- amorphous InGaZnO4 (cooled at 3 K/ps), In atom (bonded to 5 O at 2.06 to 2.20 Å), defect-free, quenched sample 3: HSE06 on r2SCAN geometries (remark: such values missed their lab check, which had only other elements; a learned potential made the glass) nuclear quadrupole interaction constant C_Q(¹¹⁵In) -270 MHz